Calculated properties

* Pb2BaI6 [No. 162]: r2SCAN+rVV10 density 5.32 g/cm³, energy above competing phases 40 meV/atom, cohesive energy 3.05 eV/atom
* Cu2NaP [No. 129]: DFT (r2SCAN) density 4.14 g/cm³, energy above competing phases 13 meV/atom, cohesive energy 3.37 eV/atom
* Sc3BC2 [P4/mmm]: DFT (r2SCAN) density 3.42 g/cm³, energy above competing phases 151 meV/atom, cohesive energy 6.14 eV/atom, states at Fermi level 0.44 per eV per atom
* GaPtTh [No. 189]: DFT (PBEsol) energy of formation -1.05 eV per atom
* strontium copper oxychloride (Sr2CuO2Cl2) [No. 139], (001) face: DFT (r2SCAN) ionization potential 5.61 eV
* ZnFe4Ti3 [No. 229]: DFT (r2SCAN) largest atomic moment 2.23 μB, magnetisation 0.45 T, size of the spin polarisation at Fermi level 11 %
* ordered Zr1.5Ti0.5Sb [No. 115]: DFT (PBEsol) net moment 0.00 μB per atom
* KTe2O6 [No. 12]: DFT (r2SCAN) net moment 0.00 μB per atom